Simulation summary

When TiW₃N₄ (space group Imm2, #44) is calculated with DFT (r2SCAN), the lattice constant a is 2.859 Å, the lattice constant b is 11.29 Å and the lattice constant c is 4.951 Å.
When the (001) surface of TiTaSn (space group I4/mmm) (14.6 Å film) is calculated with hybrid DFT (HSE06), the density of states within about 0.2 eV of the Fermi level is 0.313 states/eV per atom.